r2SCAN meta-GGA predicts that ordered Pt<sub>3</sub>Si<sub>1.5</sub>Ge<sub>0.5</sub> in C2/m (remark: doubtful: it includes the strain energy of another functional's geometry) has an energy relative to the composition-weighted average of Pt<sub>3</sub>Ge<sub>2</sub> and Pt<sub>3</sub>Si<sub>2</sub> in their Cmcm forms of -5.161 meV/atom.